Calculated properties

- sulphotsumoite (Bi3Te2S), neutral S-on-Bi antisite (SBi) (next to 3 S), 36-atom supercell: r2SCAN+D4 (remark: doubtful) total spin moment ms of the cell 0.333 μB, maximum atom-resolved spin moment 0.028 μB